1. TeO₃ in R32, No. 155: r²SCAN+rVV10, without spin-orbit coupling, at 300 K electron density-of-states effective mass 0.35 mₑ, hole density-of-states effective mass 12.82 mₑ